Calculated properties

Calculations on Al3Sc [No. 221] (Cu3Au-type (L1_2), tensile loading in the [211] direction, zero transverse and shear stresses) with r2SCAN (remark: past the first instability in r2SCAN) yield a shortest Al-Al distance (among the unstrained crystal's neighbours, at the highest stress) of 2.83 Å, a longest Al-Al distance (among the unstrained crystal's neighbours, at the highest stress) of 3.37 Å, a shortest Al-Sc distance (among the unstrained crystal's neighbours, at the highest stress) of 2.83 Å and a longest Al-Sc distance (among the unstrained crystal's neighbours, at the highest stress) of 3.37 Å.